Calculated properties

At the DFT-r2SCAN level, a configurationally random alloy of Gd2Si0.5Ge0.5O5 in P2_1/c shows a mixing energy of 4.3 meV/atom, an interaction parameter of 0.138 eV per shared site, a net spin moment of 0.00 μB/atom, a density of 6.93 g/cm³ and a volume above Vegard's law of 0.1 %.
At the DFT-HSE06 level, a vacancy on the Sr sublattice in B2 S4 Sr1 in P2_1/c shows a transition level above valence band (+2/0) of 0.53 eV, a transition level below conduction band (+2/0) of 3.30 eV, a transition level above valence band (0/-2) of 0.90 eV and a transition level below conduction band (0/-2) of 2.92 eV.